First-principles data

formula	symmetry	theory	result
MnV$_3$Nb$_2$	P6$_3$/mmc, no. 194	r2SCAN	V quadrupolar coupling constant C$_Q$ (absolute value) 0.637 MHz; maximum vanadium nuclear quadrupole resonance (NQR) frequency 0.128 MHz; principal component of the electric field gradient at the manganese site -0.89 ×10²¹ V/m²; (V$_{xx}$ − V$_{yy}$)/V$_{zz}$ at the Mn site 0.09; Mn quadrupolar coupling constant C$_Q$ (absolute value) 7.11 MHz; maximum manganese nuclear quadrupole resonance (NQR) frequency 2.13 MHz
PtCaAs$_2$	P2/m, no. 10	r2SCAN	principal component of the electric field gradient at the calcium site -1.05 ×10²¹ V/m²; (V$_{xx}$ − V$_{yy}$)/V$_{zz}$ at the Ca site 0.46; Ca quadrupolar coupling constant C$_Q$ (absolute value) 1.04 MHz; maximum calcium nuclear quadrupole resonance (NQR) frequency 0.218 MHz; principal component of the electric field gradient at the arsenic site 17.6 ×10²¹ V/m²; (V$_{xx}$ − V$_{yy}$)/V$_{zz}$ at the As site 0.13